DFT results

r2SCAN+rVV10 predicts that a (110) slab of Mg$_{2}$AuSn in P4/mmm, #123 (11.5 Å film) (remark: doubtful) has a density of states within about 0.2 eV of the Fermi level of 0.375 states/eV per atom.
WC predicts that a (100) slab of SrMg$_{2}$In$_{6}$ in Immm, #71 (4.4 Å film) has a density of states within about 0.2 eV of the Fermi level of 0.314 states/eV per atom.
rev-vdW-DF2 predicts that Ti$_{2}$NbSb in P4/mmm, #123 has a density of states within about 0.2 eV of the Fermi level of 0.820 states/eV per atom and a mean Fermi velocity of 3.067 10⁵ m/s.
LDA predicts that BaZn$_{2}$AlGe in I4mm, #107 has a density of states within about 0.2 eV of the Fermi level of 0.323 states/eV per atom.
r2SCAN gives Pt$_{7}$Sn$_{3}$ in C2/m, #12 a density of states within about 0.2 eV of the Fermi level of 0.240 states/eV per atom.
HSE06 gives the (11-20) surface of Ti2AlC in R3m (6.1 Å film) a density of states within about 0.2 eV of the Fermi level of 0.574 states/eV per atom.
MS-B86bl gives the (10-11) surface of TiMo2 in P-3m1 (8.9 Å film) a density of states within about 0.2 eV of the Fermi level of 1.206 states/eV per atom.
r2SCAN gives TiNi$_{2}$CuAl$_{2}$ in Amm2, #38 a density of states within about 0.2 eV of the Fermi level of 0.665 states/eV per atom.
r2SCAN+rVV10 gives the (11-20) surface of LaPtAs in P-6m2 (10.8 Å film) a density of states within about 0.2 eV of the Fermi level of 0.321 states/eV per atom.
PBEsol gives a (0001) film of Co (about 15 Å thick, with Cu for the outermost Co) a density of states within about 0.2 eV of the Fermi level of 0.889 states/eV per atom and a largest spin moment on one atom of 1.831 μB.
optB88-vdW predicts that a (11$\bar{2}$0) slab of SrPd$_{2}$In in P6$_{3}$/mmc, #194 (9.2 Å film) (remark: doubtful) has a density of states within about 0.2 eV of the Fermi level of 0.407 states/eV per atom.
r2SCAN gives a (10$\bar{1}$0) slab of MgHf$_{2}$Ni$_{4}$Al in P$\bar{3}$m1, #164 (10.7 Å film) a density of states within about 0.2 eV of the Fermi level of 0.550 states/eV per atom.
r2SCAN gives a (110) slab of HfAg$_{4}$Zn$_{5}$ in P4/mmm, #123 (8.7 Å film) (remark: doubtful) a density of states within about 0.2 eV of the Fermi level of 0.452 states/eV per atom.
r2SCAN+SOC gives Ca$_{4}$Pt$_{3}$ in R$\bar{3}$m, #166 a density of states within about 0.2 eV of the Fermi level of 0.324 states/eV per atom.
r2SCAN gives a (311) slab of bcc tantalum (5.4 Å film) a density of states within about 0.2 eV of the Fermi level of 1.345 states/eV per atom.
r2SCAN gives a (11$\bar{2}$0) slab of MoPd$_{3}$ in R$\bar{3}$m, #166 (8.2 Å film) a density of states within about 0.2 eV of the Fermi level of 0.971 states/eV per atom.
HSE06 predicts that the (100) surface of SrAgIn2Sn in I4mm (4.6 Å film) has a density of states within about 0.2 eV of the Fermi level of 0.432 states/eV per atom.
PBEsol predicts that a (0001)-oriented slab of Pt$_{3}$Au$_{2}$ (about 12 Å thick ({111} on the underlying cubic axes), with Pd for the outermost Pt) has a density of states within about 0.2 eV of the Fermi level of 0.995 states/eV per atom.
optB88-vdW predicts that Ti2Si in I4/mcm has a density of states within about 0.2 eV of the Fermi level of 0.534 states/eV per atom.
HSE06+D3(BJ) gives a two-dimensional crystal of VTe$_{4}$ in P4/nbm, #125 (2 layers) a density of states within about 0.2 eV of the Fermi level of 0.116 states/eV per atom, a spin polarisation near the Fermi level of 20.57 % and a largest spin moment on one atom of 2.009 μB.
HSE12s predicts that a (11$\bar{2}$0) slab of Mg$_{3}$Y$_{4}$Bi in R$\bar{3}$m, #166 (5.3 Å film) has a density of states within about 0.2 eV of the Fermi level of 0.940 states/eV per atom.
vdW-DF-cx gives a (100)-oriented slab of TiPt$_{5}$ (about 10 Å thick, with Co for the outermost Pt) (remark: doubtful) a density of states within about 0.2 eV of the Fermi level of 1.197 states/eV per atom, a spin polarisation near the Fermi level of -60.52 % and a largest spin moment on one atom of 1.675 μB.
r2SCAN gives a (100)-oriented slab of CaVO$_{3}$ (about 8 Å thick, with Se for the outermost O) (remark: doubtful) a density of states within about 0.2 eV of the Fermi level of 0.175 states/eV per atom and a spin polarisation near the Fermi level of 99.91 %.
PBEsol predicts that the (110) surface of Pd2InAl in P4/mmm (8.6 Å film) has a density of states within about 0.2 eV of the Fermi level of 0.354 states/eV per atom.